Simulation summary

compound & space group & system & theory & remark & result \\
\hline
freestanding 6-cation-layer (100) slab cleaved from bulk C2/m β-Ga$_{2}$O$_{3}$ & - & indexed on a 12.2 × 3.0 × 5.8 Å cell, 2×1 cell, with 2 HF taken up on each face per 35 Å² cell & r2SCAN+rVV10 & not checked against measurements & specific surface energy (mean of both faces, relative to the crystal and free HF at 0 K) -0.12 J m⁻²; energy relative to the bulk β (C2/m) phase and free HF at 0 K -23.1 meV per cation; binding energy per adsorbed HF relative to the pristine film (negative for favorable binding) -1.119 eV \\
pristine (010) facet of Pnma NiSi (smallest lattice constant b) & - & surface Si atom (bonded to 4 Ni and Si, and to Cl of the adsorbate; 0.1 Å above the adsorbate-free surface's top heavy atom) beside reacted GaCl3 (split into Cl2Ga (on Ni and Si) and Cl (on Si)), coverage 0.89 per nm² & r2SCAN on r2SCAN+rVV10 geometries & the thin slab distorts; the surface is metastable, as it has a lower form; other products may be lower & Bader effective charge of silicon in the ground state 0.91 e; final-state Bader charge of Si, including the core-hole charge 0.13 e \\
GaInZnO$_{4}$ & R3m, rhombohedral & Pb replacing Ga & DD-RSH-CAM & a lower state may be missing; a charge may not be stable; this method missed its lab check on levels & E$_{ZPL}$ (hole capture, initial charge 0) 3.75 eV; reorganization energy for hole capture by the q = 0 defect 1.00 eV; average phonon energy for hole capture in charge state 0 73 meV; lower limit of the Huang-Rhys parameter for hole capture at q = 0 13.8; classical barrier for nonradiative hole capture in charge state 0 1.88 eV; peak emission energy E$_{em}$ for hole capture at charge 0 (if radiative) 2.74 eV \\
ionizing electron–IrH(PF$_{3}$)$_{4}$ collision producing IrH(PF$_{3}$)$_{3}$ + PF$_{3}$⁺ + 2e in the gas phase & - & - & r2SCAN-D4//ωB97X-D3(BJ) & not checked against measurements & 0 K thermochemical threshold energy 12.97 eV \\
SiH$_{2}$OCH(CH$_{3}$)$_{2}$ adsorbed on C49 TiSi$_{2}$(021) with Si termination (a < c < b setting) & - & - & RPBE//rev-vdW-DF2 & the same calculation in rev-vdW-DF2 missed its lab check & reaction energy of formation from gaseous CH$_{4}$, H$_{2}$O, SiH$_{4}$ and H$_{2}$ 1.82 eV \\
SiPh(OMe)3 adsorbed on β-Si3N4(0001) with 6.0 F and 6.0 NH per nm² & - & coverage 0.67 per nm², intact & r2SCAN+rVV10 & - & net atoms-in-molecules (Bader) charge on the adsorbate 0.04 e; vacuum level shift ΔE$_{vac}$ due to adsorption -0.44 eV \\
gaseous Re(OH)2 & - & name: dihydroxorhenium & ωB97M-V//ωB97X-D3(BJ) & - & contribution of rhenium 6s atomic orbitals to the molecular orbital holding the excess electron in the relaxed anion 66 %; contribution of rhenium 5d atomic orbitals to the molecular orbital holding the excess electron in the relaxed anion 28 %; contribution from outside the free atoms' occupied shells to the extra electron's orbital in the optimised anion 4 %; rms radius of the added electron's orbital at the anion equilibrium geometry 2.0 Å \\
gas-phase oxidative addition MoCp(CO)(NO) + Si2H6 → Mo(SiH3)2Cp(CO)(NO) & - & - & PBE0-D3(BJ)//ωB97X-D3(BJ) (ωB97X-V for some structures) & the same calculation in ωB97M-V missed its lab check on transition metals' reaction enthalpies & enthalpy change of the reaction at 298 K -186.5 kJ mol⁻¹ \\